Computed values

When the Mg-Mg pair (Mg_B–Mg_B) in h-BN in No. 194 (at the measured lattice, charge -2) is calculated with r2SCAN meta-GGA (remark: such values missed their lab check, which had only other elements), the ΔEB(B 1s) w.r.t. perfect bulk (initial-state approx., 1 atom, 3.5 Å from defect center) is -2.07 eV and the ΔEB(B 1s) w.r.t. perfect bulk (initial-state approx., 1 atom, 3.9 Å from defect center) is -2.27 eV.